Calculated properties

formula	case	theory	remark	new P-Ge bond length in the product [Å]	new H-Ge bond length in the product [Å]
clean Si0.75Ge0.25(001)-(2×1) with a_in-plane = a_Si (ε = −1.0%)	reaction PH3(g) → PH2* + H* (dissociative adsorption) at the two atoms of one dimer (bare Ge and bare Ge), 2.36 nm² cell	r²SCAN+rVV10	one random arrangement of the alloy	2.33	1.53